DFT results

| Crystal | Space group | Case | Method | Remark | Result |
|---|---|---|---|---|---|
| RuSi | Pm-3m | Sn on Ru's site | PBEsol on r2SCAN geometries | not checked against measurements; may not be converged with the cell's size | dissolution energy of Sn with elemental bulk Sn and Ru as reference states 5.83 eV |
| supported Zn cluster (2 atoms) on clean TiO2(110) in the rutile structure | - | putative global minimum, unreacted with the surface | PBEsol | the same calculation in r2SCAN+rVV10 missed its lab check; depends on the slab's thickness | energy released per atom when isolated adatoms aggregate into the cluster (positive if exothermic) 0.53 eV; energy to remove one atom from the cluster as an isolated adatom 1.06 eV; formation energy per atom with respect to bulk metal 0.80 eV; cohesive energy per atom of the adsorbed cluster, including its bonding to the surface, vs. free atoms (positive = bound) 0.78 eV |
| bare ZrN(100) surface | - | ordered monolayer of the carboxylic acid C9H18O2 (R-COOH → RCOO* + ½ H2, R = octyl), molecular coverage 3.82 nm⁻², 2 per periodic cell | r2SCAN+rVV10 on rev-vdW-DF2 geometries | this kind of calculation missed its lab check; such changes were mostly too negative | change in work function after coating (Δφ) 0.24 eV |
| amorphous Ga-Zn mixed oxide with a molar Ga-to-Zn ratio of 1:5 | - | Ga atom (bonded to 4 O; 3.54 Å from the defect) at an O vacancy (charge +2; the missing O was bonded to 4 Zn; nearest metals Zn at 2.0 Å, Zn at 2.2 Å, Zn at 2.6 Å, Zn at 2.9 Å and Zn at 3.3 Å) | LAK on r2SCAN geometries | such values missed their lab check; a learned potential made the glass | ⁷¹Ga quadrupole coupling constant (C_Q) -15.1 MHz |
| C-type scandium sesquioxide | - | Pt interstitial defect (Pt_i) | DD-RSH-CAM | a lower state may be missing; spin-orbit coupling matters here, and is left out; less sure for a partly filled d or f shell; the host's gap may be too wide; this method missed its lab check | (2+/4+) level relative to the valence band maximum 2.60 eV; (2+/4+) level's depth below the conduction band minimum 4.68 eV; (0/2+) level relative to the valence band maximum 3.58 eV; (0/2+) level's depth below the conduction band minimum 3.70 eV |
| a single W adatom on Cu(111) with Au in a quarter of its top layer | - | - | transition-state theory on r2SCAN+rVV10 | not checked against measurements; the added element's arrangement is assumed | hopping rate per path in the easiest direction at 25 °C 6.1e+08 s⁻¹; hopping rate per path in the easiest direction at 100 °C 2.9e+09 s⁻¹; hopping rate per path in the easiest direction at 250 °C 1.8e+10 s⁻¹; hopping rate per path in the easiest direction at 400 °C 4.7e+10 s⁻¹ |
| Si(100)-(2×1), with one OH and one H on each dimer, and every OH on the same side of the row, after 3.4 exchanges per nm² of OH for Cl | - | one impact of a neutral 25 eV Ar atom, normal incidence, impact parameters 1.39 Å to Cl (1.9 Å above the surface) and 1.74 Å to Si (0.1 Å below), slab at 0 K, depth measured from the topmost host atom, positive inward | r2SCAN molecular dynamics | one trajectory, not a mean | projectile KE after 40.7 fs 15.93 eV; projectile KE after 89.3 fs 8.71 eV; projectile KE after 242.2 fs 1.24 eV; projectile KE after 384.9 fs 1.13 eV; projectile KE after 521.5 fs 1.71 eV |
| amorphous In-Zn mixed oxide with a molar In-to-Zn ratio of 5:1 | - | In atom (bonded to 4 O and 1 H; to 5 O without the defect; 1.94 Å from the defect) at an O vacancy holding one H (charge +1; as H on metal; the missing O was bonded to 3 In; nearest metals In at 1.9 Å, In at 2.0 Å, In at 2.1 Å, Zn at 3.5 Å and In at 3.5 Å) | r²SCAN | such values missed their lab check, which had only other elements; a learned potential made the glass | quadrupole coupling constant C_Q of ¹¹⁵In -170 MHz; electric field gradient asymmetry parameter 0.74 |
| monoclinic gallium sesquioxide | - | K-on-Ga substitution (K_Ga), charge -1, spin 1/2, on the Ga site with 6 O at a mean 2.00 Å, about C1 symmetry, nucleus: Ga with 6 O at 1.94 to 2.08 Å, 4.13 Å from the atom with the most spin | DD-PBE0 on HSE06 geometries | this charge is never the stable one | e²qQ/h for ⁶⁹Ga 11.0 MHz; net spin within the atom's Voronoi cell 0.001 electrons |
| amorphous InGaZnO4 generated with a cooling rate of 3 K/ps | - | O atom (of those within 4 Å) whose 1s level changes most at an O vacancy (charge 0) | LAK with a full core hole on r2SCAN geometries | such values missed their lab check; a learned potential made the glass; some sites may ionize in a larger cell; some sites include a lasting rearrangement of the glass | mean O K-edge absorption centroid energy of the 5 O atoms bonded to 1 In and 2 Ga (window 528–548 eV, broadening 1 eV, energy scale calibrated to the measured peak of ZnO) 538.81 eV; normalized first moment of the O K-edge absorption spectrum over 528–548 eV (1 eV broadening, calibrated to the measured ZnO peak, 6-site average for O bound to 1 In, 1 Ga and 1 Zn) 538.59 eV; shift in the O K-edge absorption threshold from that of the same atom with no defect, average of 31 sites -0.37 eV; minimum signed shift among 31 sites of the O K-edge NEXAFS onset from that of the same atom in the defect-free cell -1.11 eV; O K-edge absorption onset shift relative to the same atom without the defect, maximum over 31 sites 0.23 eV; 1σ spread in the O K-edge onset shift across 31 sites 0.30 eV |
| zinc monoxide (ZnO) | - | Ag–Si complex (Ag_Zn–Si_Zn), q = +1 | r²SCAN | such values missed their lab check | initial-state O 1s BE shift vs. pristine bulk (one atom, 1.2 Å from defect center) 0.91 eV; initial-state O 1s BE shift vs. pristine bulk (one atom, 2.3 Å from defect center) 1.39 eV; initial-state O 1s BE shift vs. pristine bulk (one atom, 2.4 Å from defect center) 1.35 eV; initial-state O 1s BE shift vs. pristine bulk (one atom, 2.7 Å from defect center) -0.20 eV; initial-state O 1s BE shift vs. pristine bulk (one atom, 2.8 Å from defect center) -0.10 eV; initial-state O 1s BE shift vs. pristine bulk (one atom, 3.2 Å from defect center) 1.34 eV |
| surface Al(C2H5)3 splitting into Al(C2H5)2 and C2H5, all adsorbed, on Al/Ir-terminated IrAl(110) precovered with 6.8 Cl per nm² | - | slab area 1.02 × 10⁻¹⁴ cm² per cell | r2SCAN+rVV10//rev-vdW-DF2 | the same calculation in rev-vdW-DF2 missed its lab check on clean surfaces' barriers; any barrier to entering the layer is left out; the saddle is mainly another motion than the bond's breaking | TS energy vs. gas-phase reactant -1.04 eV |
| pristine Ru(0001) | - | surface Ru atom (bonded to 9 Ru, and to 2 C of the adsorbate; 0.1 Å above the adsorbate-free surface's top heavy atom) beside intact adsorbed Ru(acac)3, adsorbed at an areal density of 0.63/nm² | RPBE ΔSCF on r2SCAN+rVV10 geometries | its lab check passed, but had no case like this; partly dissociated, with a bond stretched by over 18% | binding energy of the Ru 3d5/2 photoemission line (zero at the Fermi level, calibrated using one measured line) 279.67 eV; ruthenium 3d5/2 core-electron binding energy shift (ΔCEBE) from the same level in the substrate -0.32 eV |
| gaseous Cr(C2Me2)(CO)3 | - | name: (2-butyne)tricarbonylchromium | ωB97M-V//ωB97X-D3(BJ) | not checked against measurements; a ground state's spin is unsure | adiabatic ionization potential 6.12 eV |
| bare monoclinic HfO2(-111) | - | C atom (in C3H9Si; bonded to 3 H and Si; one of 3 alike) of the adsorbed product of the step SiMe3(NMe2) → SiMe3* + NMe2*, coverage 0.76 per nm² | PBEsol ΔSCF on r2SCAN+rVV10 geometries | not checked against measurements; the product may have lower forms | ΔEB(C 1s) relative to C bound to one Si and 3 H in gaseous (CH3)3SiN(CH3)2 -0.24 eV |
| silicon and titanium co-doped HfO2, antipolar orthorhombic phase (Pbca), at 6.25% and 6.25% of cation sites, respectively | - | zero stress, one Hf28Si2Ti2O64 special quasirandom structure (SQS) | HSE06 on r2SCAN+rVV10 geometries | not checked against measurements | calculated band-gap energy (counting any defect levels) 4.4 eV |
| free-standing GeO2(101) thin film (rutile, P42/mnm, 6 cation layers) | - | 2×1 supercell, on each face 1 × (3 O → 2 N) per 46 Å² | one-shot HSE06 on r2SCAN+rVV10 orbitals and geometries | not checked against measurements | surface energy (mean of both faces, relative to the crystal and free NH3 and H2O at 0 K) 2.1 J/m^2; formation energy relative to bulk rutile (P42/mnm) phase and gas-phase NH3 and H2O at 0 K 516.0 meV per cation; net energy cost per swap of 3 O in the bare film for 2 N, supplied by NH3 with loss of H2O (negative if downhill) 1.560 eV; ionization potential change ΔI compared with the bare slab (bulk valence band top to vacuum level, both faces averaged) 0.47 eV |
| F adatom on Hf(0001) | - | - | PBEsol | - | d_min(adatom–Hf) at the lowest-energy adsorption site 2.23 Å; zad − z_top(clean) at the lowest-energy site 1.25 Å; adatom local spin magnetic moment, magnitude, by Hirshfeld analysis at the energetically most favorable site 0.00 μ_B; E_hcp − E_fcc 0.280 eV |
| decomposition of SiH3CH3* to SiH2CH3* + H* over Co/Si-terminated CoSi(100) in the presence of coadsorbed CH3 (6.8 nm⁻²) | - | slab area 1.17 × 10⁻¹⁴ cm² per cell | RPBE//rev-vdW-DF2 | the layer rearranges into a higher form than its reference, and a lower one may exist | reverse barrier height, Eb,rev, from products at infinite separation on the surface 0.43 eV; difference in gas-referenced transition-state energy between the covered and clean surfaces (covered − clean) 1.19 eV |
| nitrogen adatom on nitrogen-precovered iridium (111) (5.8 × 10¹⁴ preadsorbed atoms/cm²) | - | slab area 1.03 × 10⁻¹⁴ cm² per cell | rev-vdW-DF2 | this method missed its lab check on clean surfaces | formation energy relative to NH3(g) and H2(g) 1.41 eV; adsorption energy relative to that on the clean surface (positive = destabilized) 0.92 eV |
| an O vacancy with added Cl near the interface of amorphous HfO2 on amorphous SiO2 | - | 2.7 Å into the amorphous HfO2 from interface 1 | TASK | one site in one model; the same calculation in HSE06 missed its lab check | +1/0 trap level above the valence band edge of amorphous HfO2 4.07 eV |
| niobium disilicide (NbSi2) | P6222, No. 180 | Ta-on-Si substitution (Ta_Si), element-rich limits at μi = μi(pure element) or where a vacancy formation energy reaches zero, other compounds neglected | PBEsol on r2SCAN geometries | not checked against measurements | Ta impurity formation energy in the Nb-rich limit, referenced to bulk Ta 1.21 eV; Ta impurity formation energy in the Si-rich limit, referenced to bulk Ta 2.20 eV |
| (101) surface of α-cristobalite SiO2 with 4.9 Q³ silanols/nm² | - | band of the bend of OH bonded to Si (mixed with the Si-O stretch of OH bonded to Si; the 3rd highest in wavenumber of 3 such; one mode per cell) at the reacting site after the step O-H* + SiMe2(NMe2)2 → O-SiMe(NMe2)2* + CH4, computational cell 1.6 nm² in area | rev-vdW-DF2 | such values missed their lab check in r2SCAN+rVV10; the product may have lower forms | ω_harm 882 1/cm |
| anatase TiO2 supercell of 16 formula units with 1 Sb substituting for Ti and 1 N for O | - | most favorable arrangement found, cell and ions relaxed, space group Pm, axes referred to ideal anatase, a ≤ b | LDA | the same calculation in PBEsol on the r2SCAN+rVV10 structure missed its lab check | a-axis high-frequency permittivity ε∞ 6.65; ε∞ along b 6.80; optical-frequency dielectric constant for E ∥ c 6.28 |